First-principles data

Ni2Te (Cmcm), +0.5% biaxial strain in the (010) plane by DFT-LDA -> density of states within about 0.2 eV of the Fermi level 1.151 states/eV per atom, energy relative to the unstrained cell 0.300 meV/atom, mean in-plane stress, positive in tension 0.552 GPa
ScHf3Ti2 (P-62m) by MS2 -> density of states within about 0.2 eV of the Fermi level 0.785 states/eV per atom
Ag2AuCo (R3m, #160) by HSEsol -> density of states within about 0.2 eV of the Fermi level 0.277 states/eV per atom, spin polarisation near the Fermi level -15.29 %, largest spin moment on one atom 1.983 μB
Cd3SnS2Se2 (R3m, #160) by r2SCAN meta-GGA -> density of states within about 0.2 eV of the Fermi level 0.076 states/eV per atom
Ag2RuSc3 (P4/mmm, #123), +1% uniaxial strain along [001] by HSEsol -> density of states within about 0.2 eV of the Fermi level 0.506 states/eV per atom, energy relative to the unstrained cell 0.476 meV/atom, uniaxial stress, positive in tension 1.119 GPa
Sc3Ni2Zn (P4/mmm), +1.2% biaxial strain in the (100) plane by r2SCAN meta-GGA -> density of states within about 0.2 eV of the Fermi level 0.625 states/eV per atom, energy relative to the unstrained cell 2.538 meV/atom, mean in-plane stress, positive in tension 1.903 GPa
Cu2Pt (I4/mmm, #139) by optPBE-vdW -> density of states within about 0.2 eV of the Fermi level 0.379 states/eV per atom, mean Fermi velocity 7.777 10⁵ m/s
Sn2GaPtBa (Imm2, #44) by HSE06 hybrid DFT -> density of states within about 0.2 eV of the Fermi level 0.300 states/eV per atom
In2ZnMgSr (I-4m2, #119) by v2-sregTM -> density of states within about 0.2 eV of the Fermi level 0.448 states/eV per atom
NiPdScMg (F-43m, #216) by r2SCAN meta-GGA -> density of states within about 0.2 eV of the Fermi level 0.623 states/eV per atom, mean Fermi velocity 5.619 10⁵ m/s, Drude plasma energy (mean over directions) 6.420 eV, resistivity times mean free path, ρλ (mean over directions) 7.658 10⁻¹⁶ Ω m²
Co3SnGe2 (P6/mmm, #191) by r2SCAN+SOC -> density of states within about 0.2 eV of the Fermi level 0.335 states/eV per atom
Ti2Pt (I4/mmm) by r2SCAN+SOC -> density of states within about 0.2 eV of the Fermi level 0.537 states/eV per atom, mean Fermi velocity 4.976 10⁵ m/s